At the DFT-HSE06 level, Bi2NiO6 in P42/mnm shows a magnetic moment of 0.0 μ_B/atom. According to DFT-HSE06, monoclinic manganese metasilicate in C2/c, monoclinic has a theoretical electronic band gap of 4.2 eV. According to r2SCAN's bands and phonons, by Fröhlich's formula, zinc-blende BeSe in F-43m has a larger of the electron and hole Fröhlich coupling constants, using r2SCAN phonons of 0.5. At the DFT-r2SCAN level, a (010)-oriented surface of orthorhombic NbV2C in Cmcm, orthorhombic shows a work function of 4.4 eV. According to DFT-r2SCAN, trigonal NaSr2Ta3O9 in P-3m1, trigonal has a mass density of 7.63 g cm⁻³, a decomposition energy (negative if stable) of 26 meV atom⁻¹, a cohesive energy (E_coh) of 6.68 eV/atom and a total density of states (TDOS) at EF of 0.19 per eV per atom. At the DFT-HSE06 level, orthorhombic Mg2SnGeN4 in Pmn21, orthorhombic shows a theoretical direct band gap of 2.73 eV and a theoretical band gap with SOC of 2.73 eV. In the lab, HgS (α (red), P3121) shows a density of 8.17 g/cm³. According to DFT-PBEsol, wurtzite mercury sulfide has a mass density of 7.62 g cm⁻³, a decomposition energy (negative if stable) of -140 meV atom⁻¹ and a total density of states (TDOS) at EF of 0.01 per eV per atom. At the DFT-r2SCAN level, hexagonal lithium strontium phosphate in P61, hexagonal shows a volume of 13 Å3/atom. According to DFT-HSE06, orthorhombic Ga2GeO5 in Pnnm, orthorhombic has a ΔHf of -1.9 eV/atom. According to DFT-r2SCAN, TiTaC2 in P4/mmm has a mass density of 9.85 g cm⁻³, a decomposition energy (negative if stable) of -1 meV atom⁻¹, a cohesive energy (E_coh) of 7.87 eV/atom and a total density of states (TDOS) at EF of 0.29 per eV per atom. At the DFT-r2SCAN level, orthorhombic KFeAlH6 in Imma, orthorhombic shows a volume of 9 Å3/atom. According to PET-OMat corrected by r2SCAN, by heating in classical dynamics, triclinic MgVO3 in P-1, triclinic (temperature: 1200) has an onset temperature of the first change in average crystal symmetry in MD heating runs using a DFT-corrected machine-learning potential of 338 K.